Al3PAs2 (Pmm2)
functional: LDA
calculated smallest direct gap: 1.403 eV

orthorhombic yttrium indium oxide
functional: HISS
calculated smallest direct gap: 5.191 eV